Calculated properties

[LAK on r²SCAN geometries] amorphous In-Ga mixed oxide with a molar In-to-Ga ratio of 1:1, In atom (bonded to 5 O; 3.72 Å from the defect) at interstitial H (charge -1; as H on metal; nearest metals Ga at 1.7 Å, In at 2.0 Å, Ga at 2.7 Å, In at 3.3 Å and In at 3.3 Å) (remark: such values missed their lab check, which had only other elements; a learned potential made the glass; usually not the lowest form at this charge): quadrupole coupling C_Q of ¹¹⁵In = 242 MHz
[r²SCAN] hydrogen interstitial (H_i) in a-In-Ga-Zn-O with In:Ga:Zn = 4:1:1, -1 charge state, H–Ga and H–Zn bond lengths 1.60 and 1.84 Å, shortest H···O distance 2.45 Å (remark: a learned potential made the glass; this method's wavenumbers just missed their lab check): highest harmonic wavenumber of H = 1802 cm-1, Bader charge of H = -0.45 e
[ωB97M-V//ωB97X-D3(BJ)] breakup of the free negative ion TaHF⁻ into TaF⁻ and H fragments (remark: not checked against measurements): dissociation energy at 0 K = 3.31 eV
[HSE] alpha-quartz SiO2, migration of the sulfur interstitial, path: the lowest for long-range travel along one line, charge 0 (remark: a rival form or path lies close; not checked against measurements): migration volume (positive if pressure raises the barrier) = -9.8 Å³, slope of the migration barrier with tensile biaxial strain in the (001) plane = 12 meV/%, slope of the migration barrier with tensile strain under uniaxial stress along [100] (minimum over orientations) = -7 meV/%, slope of the migration barrier with tensile strain under uniaxial stress along [100] (maximum over orientations) = 26 meV/%
[DFT-LDA] wurtzite Al0.75Sc0.25N with 2.08% Gd on the cation sublattice, 0 GPa, Al35Sc12GdN48 quasirandom supercell, single configuration, one polar domain (remark: not checked against measurements): elastic constant C11 = 317 GPa, elastic constant C12 = 153 GPa, elastic constant C13 = 135 GPa, elastic constant C33 = 230 GPa, elastic constant C44 = 98 GPa
[HISS] hydrogen interstitial (H_i) in a-In-Ga-Zn-O with In:Ga:Zn = 10:1:1, per-site values, averaged (remark: a learned potential made the glass; leaves out levels buried in the valence band, so may be too shallow): filled Kohn-Sham level of H relative to the conduction band minimum (charge -1) = -2.37 eV
[transition-state theory on r²SCAN+rVV10] porous organosilicate glass (SiCOH) with a CH3:Si ratio of 2:3 (Si27C18O45H54 model), reaction Si-O + HF → Si-F + H-O of one molecule with one Si-O bond, attack on Si bonded to 3 O and 1 C, cleaving one typical 1.63 Å bond to O that bridges 2 Si at 133° (remark: not checked against measurements; the glass is a bond-switching model; no tunnelling or back reaction): log10 of the prefactor in s⁻¹ (including the zero-point term, 25 °C) = 13.1, log10 of the rate constant in s⁻¹ (once the molecule is beside the bond, 400 °C) = 2.4, log10 of the rate per bond in s⁻¹ (in equilibrium with the gas at 1 bar, 400 °C) = -1.3, log10 of the prefactor in s⁻¹ (including the zero-point term, 400 °C) = 12.5, log10 of the rate constant in s⁻¹ (once the molecule is beside the bond, 900 °C) = 6.5, log10 of the rate per bond in s⁻¹ (in equilibrium with the gas at 1 bar, 900 °C) = 1.7
[PBE0-D3(BJ)/SMD//B3LYP-D4] silicon nitride wet-etch step in which water, aided by HF, cleaves the Si-N bond of the model cluster Si(OH)3-N(SiH3)2 in aqueous solution, extra explicit waters: 3, etchant: 1 M, mechanism: associative (remark: this method missed its lab check; the change with temperature is unreliable; ωB97M-V's Si-N barriers are far below those from measured etch rates): log10 of the Eyring rate per bond in s⁻¹ (80 °C, 1 mol/L of etchant) = -1.5
[PBE0-D3(BJ)//ωB97X-D3(BJ)] gaseous ZrCl3I, name: trichloroiodozirconium: vertical ionization energy = 10.10 eV
[r²SCAN] wurtzite AlN with a Sc cation site fraction of 50% and every dopant column along c fully occupied, fully relaxed Al24Sc24N48 supercell (remark: the same calculation in r2SCAN+rVV10 missed its lab check; functionals disagree widely): electromechanical coupling kt² = 35.0 %
[r²SCAN] amorphous In-Ga-Zn-O (In:Ga:Zn = 1:2:1), Zn atom (bonded to 4 O; 3.10 Å from the defect) at an O vacancy holding one H (charge -1; as H on metal; the missing O was bonded to 1 In, 1 Ga and 1 Zn; nearest metals Ga at 1.7 Å, In at 2.1 Å, Zn at 2.5 Å, Ga at 2.9 Å and Ga at 3.1 Å) (remark: not checked against measurements; a learned potential made the glass; it may ionize in a larger cell; metals trap two of the electrons, and in HSE06 such forms are almost never as stable as charge +1; without the cell's charged background, about 0.2 eV higher per unit of positive charge; with the core hole its sign may differ): initial-state Zn 1s binding-energy shift (relative to its element's mean in the defect-free film) = 0.52 eV, initial-state Zn 1s binding-energy shift (relative to the same atom without the defect) = 0.27 eV
[rev-vdW-DF2] CH2 adsorbed on Al-terminated θ-CuAl2(001): shortest bond from adsorbate C to surface Al = 1.99 Å, C-H bond length within the adsorbate = 1.10 Å